First-principles data

Mg2PtPd3 in Cmmm, #65 / HSE06 / density of states within about 0.2 eV of the Fermi level 0.291 states/eV per atom
V7Cr6 in R-3m, #166, +4.5% isotropic strain within the (0001) plane / PBEsol (remark: doubtful: the average over energy may be far from the value at the Fermi level itself, and can even change the other way) / density of states within about 0.4 eV of the Fermi level 1.068 states/eV per atom